Simulation summary

a-GaZnO (Ga:Zn = 2:1), O atom (bonded to 2 Ga and 1 Zn; to 2 Ga and 2 Zn without the defect; 3.59 Å from the defect) at an O vacancy holding two H (charge 0; as two H on metals; the missing O was bonded to 2 Ga and 2 Zn; nearest metals Zn at 1.7 Å, Ga at 2.0 Å, Ga at 2.2 Å, Zn at 2.4 Å and Zn at 3.5 Å) | HSE06 on r2SCAN geometries (remark: such values missed their lab check; a learned potential made the glass) | ¹⁷O quadrupolar coupling constant C_Q 5.53 MHz
a-InZnO (In:Zn = 1:2), O atom (bonded to 4 Zn; 3.21 Å from the defect) at an O vacancy holding one H (charge +1; as H on metal; the missing O was bonded to 4 Zn; nearest metals Zn at 1.9 Å, Zn at 1.9 Å, Zn at 2.4 Å, Zn at 3.1 Å and Zn at 3.2 Å) | LAK on r2SCAN geometries (remark: such values missed their lab check; a learned potential made the glass; the sign means little, as η is near 1) | ¹⁷O quadrupolar coupling constant C_Q -1.94 MHz
a-InGaO (In:Ga = 1:2), O atom (bonded to 2 In and 1 Ga; 3.56 Å from the defect) at an O vacancy (charge +2; the missing O was bonded to 2 In and 1 Ga; nearest metals In at 2.1 Å, Ga at 2.2 Å, In at 2.5 Å, In at 2.9 Å and In at 3.1 Å) | DFT (r2SCAN) (remark: such values missed their lab check; a learned potential made the glass; includes a lasting rearrangement of the glass) | ¹⁷O quadrupolar coupling constant C_Q 5.50 MHz | EFG tensor asymmetry 0.18
amorphous In-Ga-Zn oxide (In:Ga:Zn = 5:1:3), O atom (bonded to 1 In and 3 Zn; 3.05 Å from the defect) at an O vacancy holding one H (charge -1; as H on metal; the missing O was bonded to 2 In, 1 Ga and 1 Zn; nearest metals Ga at 1.8 Å, In at 2.1 Å, In at 2.2 Å, Zn at 2.2 Å and In at 3.5 Å) | HSE06 on r2SCAN geometries (remark: such values missed their lab check; a learned potential made the glass; it may ionize in a larger cell; metals trap two of the electrons, and in HSE06 such forms are almost never as stable as charge +1; the sign means little, as η is near 1) | ¹⁷O quadrupolar coupling constant C_Q 2.23 MHz
In-Ga-Zn oxide (amorphous, 1:2:1 metal atomic ratio), O atom (bonded to 2 Ga and 2 Zn; to 2 Ga and 1 Zn without the defect; 3.66 Å from the defect) at an O vacancy holding one H (charge -1; as H on metal; the missing O was bonded to 1 In and 2 Ga; nearest metals Ga at 1.7 Å, Ga at 2.1 Å, Ga at 2.5 Å, In at 3.2 Å and In at 3.4 Å) | LAK on r2SCAN geometries (remark: such values missed their lab check; a learned potential made the glass; metals trap two of the electrons, and in HSE06 such forms are almost never as stable as charge +1; includes a lasting rearrangement of the glass) | ¹⁷O quadrupolar coupling constant C_Q 2.37 MHz
In-Ga-Zn oxide (amorphous, 1:4:1 metal atomic ratio), O atom (bonded to 3 Ga at 1.87 to 1.98 Å), quenched structure 4, no defects | LAK on r2SCAN geometries (remark: such values missed their lab check; a learned potential made the glass) | ¹⁷O quadrupolar coupling constant C_Q 5.59 MHz
a-InZnO (In:Zn = 1:1), O atom (bonded to 3 In and 1 Zn; 2.92 Å from the defect) at an O vacancy holding two H (charge 0; as two H on metals; the missing O was bonded to 2 In and 2 Zn; nearest metals Zn at 2.0 Å, In at 2.1 Å, Zn at 2.5 Å, In at 2.7 Å and In at 3.4 Å) | HSE06 on r2SCAN geometries (remark: such values missed their lab check; a learned potential made the glass; the structure isn't a minimum in HSE06) | ¹⁷O quadrupolar coupling constant C_Q -2.67 MHz
In-Ga-Zn oxide (amorphous, 2:1:3 metal atomic ratio), O atom (bonded to 1 Ga and 2 Zn; 1.49 Å from the defect) at interstitial H (charge -1; as a hydroxyl; nearest metals Zn at 2.5 Å, Zn at 2.6 Å, Zn at 2.6 Å, Ga at 2.7 Å and In at 2.7 Å) | DFT (r2SCAN) (remark: such values missed their lab check; a learned potential made the glass; it may ionize in a larger cell; metals trap two of the electrons, and in HSE06 such forms are almost never as stable as charge +1; the sign means little, as η is near 1) | ¹⁷O quadrupolar coupling constant C_Q 3.14 MHz | EFG tensor asymmetry 1
In-Ga-Zn oxide (amorphous, 5:1:6 metal atomic ratio), O atom (bonded to 1 In and 3 Zn; 3.43 Å from the defect) at an O vacancy holding one H (charge +1; as H on metal; the missing O was bonded to 1 In and 2 Zn; nearest metals Zn at 1.9 Å, Zn at 2.0 Å, In at 2.3 Å, Zn at 2.8 Å and Zn at 3.1 Å) | DFT (r2SCAN) (remark: such values missed their lab check; a learned potential made the glass; includes a lasting rearrangement of the glass) | ¹⁷O quadrupolar coupling constant C_Q 2.08 MHz | EFG tensor asymmetry 0.26
amorphous In-Ga oxide (In:Ga = 1:5), O atom (bonded to 2 Ga; 3.86 Å from the defect) at interstitial H (charge +1; as a hydroxyl; nearest metals Ga at 2.5 Å, Ga at 2.6 Å, In at 2.7 Å, Ga at 3.2 Å and Ga at 3.4 Å) | DFT (r2SCAN) (remark: such values missed their lab check; a learned potential made the glass; includes a lasting rearrangement of the glass) | ¹⁷O quadrupolar coupling constant C_Q -7.47 MHz | EFG tensor asymmetry 0.12
Ga₂O₃ (amorphous), O atom (bonded to 3 Ga; 3.26 Å from the defect) at interstitial H (charge -1; as H on metal; nearest metals Ga at 1.5 Å, Ga at 2.6 Å, Ga at 2.6 Å, Ga at 2.7 Å and Ga at 3.4 Å) | HSE06 on r2SCAN geometries (remark: such values missed their lab check; a learned potential made the glass; usually not the lowest form at this charge) | ¹⁷O quadrupolar coupling constant C_Q 5.32 MHz
In-Ga-Zn oxide (amorphous, 4:1:1 metal atomic ratio), O atom (bonded to 4 In; 3.11 Å from the defect) at an O vacancy (charge 0; the missing O was bonded to 4 In; nearest metals In at 1.8 Å, In at 2.1 Å, In at 2.2 Å, In at 2.8 Å and In at 3.5 Å) | LAK on r2SCAN geometries (remark: such values missed their lab check; a learned potential made the glass; includes a lasting rearrangement of the glass) | ¹⁷O quadrupolar coupling constant C_Q -1.16 MHz
amorphous In-Ga-Zn oxide (In:Ga:Zn = 3:2:1), O atom (bonded to 3 In and 1 Ga; 2.94 Å from the defect) at interstitial H (charge -1; as H on metal; nearest metals In at 1.8 Å, Ga at 2.5 Å, Zn at 2.7 Å, In at 3.0 Å and Ga at 3.1 Å) | DFT (r2SCAN) (remark: such values missed their lab check; a learned potential made the glass; usually not the lowest form at this charge) | ¹⁷O quadrupolar coupling constant C_Q 1.05 MHz | EFG tensor asymmetry 0.15
amorphous In-Zn oxide (In:Zn = 1:3), O atom (bonded to 4 Zn; 3.11 Å from the defect) at interstitial H (charge -1; as a hydroxyl; nearest metals Zn at 2.5 Å, Zn at 2.6 Å, Zn at 2.7 Å, Zn at 2.7 Å and In at 2.9 Å) | HSE06 on r2SCAN geometries (remark: such values missed their lab check; a learned potential made the glass; it may ionize in a larger cell; metals trap two of the electrons, and in HSE06 such forms are almost never as stable as charge +1; includes a lasting rearrangement of the glass; the sign means little, as η is near 1) | ¹⁷O quadrupolar coupling constant C_Q 2.47 MHz
a-InGaO (In:Ga = 1:1), O atom (bonded to 3 In and 1 Ga at 1.89 to 2.49 Å), quenched structure 7, no defects | LAK on r2SCAN geometries (remark: such values missed their lab check; a learned potential made the glass) | ¹⁷O quadrupolar coupling constant C_Q -2.22 MHz
In-Ga-Zn oxide (amorphous, 1:3:6 metal atomic ratio), O atom (bonded to 1 Ga and 3 Zn; 3.09 Å from the defect) (the higher in coupling of 2 such) at an O vacancy (charge 0; the missing O was bonded to 1 Ga and 3 Zn; nearest metals Zn at 1.4 Å, Ga at 1.6 Å, Zn at 2.4 Å, Zn at 2.6 Å and Zn at 3.3 Å) | LAK on r2SCAN geometries (remark: such values missed their lab check; a learned potential made the glass; includes a lasting rearrangement of the glass) | ¹⁷O quadrupolar coupling constant C_Q 2.87 MHz